[HSEsol] aluminum tantalate [Cmmm, #65]: computed band gap = 3.31 eV
[PBE] Ga2AlAs3 [I-4m2, #119]: lattice constant a = 4.067 Å, lattice constant c = 17.18 Å, density = 4.572 g/cm³, mean distance to the nearest neighbour = 2.485 Å, shortest distance from As to its first shell of neighbours = 2.481 Å, longest distance from As to its first shell of neighbours = 2.492 Å